{"formula": "C2H8CdI2N4Se2", "sg": "P21/c", "xc": "SevenNet-l3i5+D3(BJ) (machine-learned potential)", "formation enthalpy [eV/atom]": -0.3}
{"formula": "BaCe4Y4", "sg": "I4/mmm, #139", "xc": "r2SCAN", "formation enthalpy [eV/atom]": 0.2}
{"formula": "Ni2Cu3", "sg": "Immm", "xc": "rev-vdW-DF2", "remark": "doubtful: it includes the strain energy of another functional's geometry", "formation enthalpy [eV/atom]": 0.0}
{"formula": "LaYAl2", "sg": "Amm2, #38", "xc": "RPA@r2SCAN", "remark": "doubtful: it includes the strain energy of another functional's geometry", "formation enthalpy [eV/atom]": -0.4}
{"formula": "ordered GaTe0.5Se0.5", "sg": "P-3m1, #164", "xc": "LDA", "formation enthalpy [eV/atom]": -0.4}
{"formula": "AuTaBr6", "sg": "R-3, #148", "xc": "PBEsol", "formation enthalpy [eV/atom]": -0.8}
{"formula": "Au2AlInO4", "sg": "R-3m, #166", "xc": "r2SCAN", "formation enthalpy [eV/atom]": -1.5}
{"formula": "ZrW2VSi4", "sg": "C2/m, #12", "xc": "RPA@r2SCAN", "remark": "doubtful: it includes the strain energy of another functional's geometry", "formation enthalpy [eV/atom]": 0.0}
{"formula": "HfPd2NiGe2", "sg": "P-4m2", "xc": "PET-OMat-S (machine-learned potential)", "formation enthalpy [eV/atom]": -0.4}
{"formula": "Cd2SnGeP3As", "sg": "Pm, #6", "xc": "r2SCAN", "formation enthalpy [eV/atom]": -0.1}
{"formula": "Pb2ZrO6", "sg": "P-3m1", "xc": "PBEsol", "formation enthalpy [eV/atom]": -1.7}
{"formula": "CrMnSe4", "sg": "C2/m, #12", "xc": "rVV10", "formation enthalpy [eV/atom]": -0.4}
{"formula": "SrAg4Ge3", "sg": "P4/mmm, #123", "xc": "PBEsol+D3(BJ)", "remark": "doubtful: it includes the strain energy of another functional's geometry", "formation enthalpy [eV/atom]": -0.2}
{"formula": "Ag3Sn2", "sg": "C2/m, #12", "xc": "WC", "remark": "doubtful: it includes the strain energy of another functional's geometry", "formation enthalpy [eV/atom]": 0.1}
{"formula": "Mo2TiVSe8", "sg": "Pmm2", "xc": "r2SCAN", "remark": "doubtful: it includes the strain energy of another functional's geometry", "formation enthalpy [eV/atom]": -0.8}
{"formula": "Zr2PtSiGe", "sg": "I4/m, #87", "xc": "PBEsol", "formation enthalpy [eV/atom]": -1.0}
{"formula": "TaW4V4", "sg": "I4/mmm, #139", "xc": "r2SCAN", "formation enthalpy [eV/atom]": -0.1}
{"formula": "Pt5Si", "sg": "P-62m, #189", "xc": "AM05", "remark": "doubtful: it includes the strain energy of another functional's geometry", "formation enthalpy [eV/atom]": -0.2}
{"formula": "In5BSb6", "sg": "C222, #21", "xc": "PET-MAD-S 1.6 (machine-learned potential)", "formation enthalpy [eV/atom]": -0.1}
{"formula": "Ti6Ga2C", "sg": "P4/mmm, #123", "xc": "rSCAN", "remark": "doubtful: it includes the strain energy of another functional's geometry", "formation enthalpy [eV/atom]": -0.5}
{"formula": "NiAu", "sg": "R-3m, #166", "xc": "LDA", "formation enthalpy [eV/atom]": 0.2}
{"formula": "Ag2ZnSnS4", "sg": "Aem2, #39", "xc": "r2SCAN", "remark": "doubtful: it includes the strain energy of another functional's geometry", "formation enthalpy [eV/atom]": -0.5}
{"formula": "Ta5W4Ni", "sg": "P4/mmm, #123", "xc": "LDA", "remark": "doubtful: it includes the strain energy of another functional's geometry", "formation enthalpy [eV/atom]": -0.1}
{"formula": "Fe3Co4Ge", "sg": "P4/mmm, #123", "xc": "TM", "remark": "doubtful: it includes the strain energy of another functional's geometry", "formation enthalpy [eV/atom]": -0.2}
{"formula": "Zr3Co3Zn2Hg", "sg": "Ama2, #40", "case": "ordered Pm structure with 67% unlike-atom pairs", "xc": "MACE-MPA-0 (machine-learned potential)", "formation enthalpy [eV/atom]": -0.3}
{"formula": "Al3NiS6", "sg": "R-3", "xc": "r2SCAN", "formation enthalpy [eV/atom]": -0.9}
{"formula": "HfSi3C4", "sg": "Amm2, #38", "case": "ordered Imm2 structure with 42% unlike-atom pairs", "xc": "r2SCAN", "formation enthalpy [eV/atom]": -0.2}
{"formula": "Sc2NiCu2", "sg": "I4/mmm, #139", "xc": "r2SCAN+rVV10", "formation enthalpy [eV/atom]": -0.3}
{"formula": "Li2TlAsI6", "sg": "R-3, #148", "xc": "LDA", "remark": "doubtful: it includes the strain energy of another functional's geometry", "formation enthalpy [eV/atom]": -1.0}
{"formula": "Pd2PtC2", "sg": "C2, #5", "xc": "r2SCAN", "formation enthalpy [eV/atom]": 0.8}
{"formula": "MgAg2GeTe4", "sg": "Ama2", "xc": "PBEsol", "formation enthalpy [eV/atom]": -0.2}
{"formula": "In4PSb3", "sg": "R3m", "xc": "rMS-RPBEl", "remark": "doubtful: it includes the strain energy of another functional's geometry", "formation enthalpy [eV/atom]": -0.1}